Calculated properties

According to HISS+SOC, Cd4SSe2Te [P-4m2] has a theoretical minimum direct band gap of 1.481 eV.
According to Tersoff (force field), Ge3Si [R3m] (-1% biaxial strain in the (0001) plane) has a strain energy of 2.697 meV atom⁻¹ and a mean biaxial stress (tension positive) of -1.995 GPa.